DFT results

## ZnCoB (P4/nmm)
HSE06 results
calculated band gap: 0.00 eV

## Ga2AlB2P5 (R3m)
HSE06 results
calculated band gap: 1.38 eV

## monoclinic SrRuO4F (C2/m), at the lattice parameters of CaRuO4F
PBEsol+DMFT results
calculated band gap: 0.00 eV

## trigonal ordered Sc0.5Al0.5N (P3m1), +2% (11-20) biaxial strain, out-of-plane dimension fixed
HSE06 results
calculated band gap: 4.20 eV